First-principles data

According to r²SCAN+rVV10, tetragonal PaNSe in P4/nmm has a density ρ of 10.24 g/cm³, a formation energy with respect to competing phases of -239 meV atom⁻¹ and a cohesive energy of 6.85 eV/atom.
According to r²SCAN+rVV10, tetragonal MgInGaSe4 in I-4 has a net magnetization of 0.00 μ_B/atom.